Calculated properties

## copper phosphide (Cu₂P₇) (C2/m, #12)
r²SCAN results
average electron effective mass: 0.91 m₀